Computed values

DFT-PBEsol predicts that kappa-aluminium oxide (-1% biaxial strain in the (001) plane) has an orientationally averaged effective hole mass (harmonic average) of 2.943 m_0, a strain-induced change in total energy of 2.461 meV per atom and a mean in-plane stress σ<sub>∥</sub> (positive = tensile) of -4.362 GPa. DFT-PBE gives ZrHfSi<sub>2</sub>O<sub>8</sub> (Amm2, No. 38) an orientationally averaged effective hole mass (harmonic average) of 1.450 m_0. GFN1-xTB (tight binding) predicts that Mo<sub>4</sub>SSe<sub>7</sub> (P3m1, No. 156) (-0.5% biaxial strain in the (0001) plane) (remark: doubtful: it relaxed to a cell whose proportions differ from the given one's by over 8%) has an orientationally averaged effective hole mass (harmonic average) of 1.449 m_0, a strain-induced change in total energy of 0.484 meV per atom and a mean in-plane stress σ<sub>∥</sub> (positive = tensile) of -0.792 GPa. DFT-PBEsol gives Cu2GaAlO4 (P-3m1) (remark: doubtful) an orientationally averaged effective hole mass (harmonic average) of 4.110 m_0. DFT-PBE predicts that ZrAl<sub>2</sub>SrO<sub>6</sub> (P4/mmm, No. 123) (at 2 GPa) has an orientationally averaged effective hole mass (harmonic average) of 0.793 m_0. DFT-PBEsol predicts that GeYSb<sub>3</sub>Te<sub>7</sub> (P3m1, No. 156) has an orientationally averaged effective hole mass (harmonic average) of 0.122 m_0. DFT-PBE predicts that delta-H<sub>3</sub>AlO<sub>3</sub> (+2% biaxial strain in the (001) plane) (remark: doubtful) has an orientationally averaged effective hole mass (harmonic average) of 4.359 m_0. DFT-PBE predicts that InScO<sub>3</sub> (R3c, No. 161) has an orientationally averaged effective hole mass (harmonic average) of 1.808 m_0.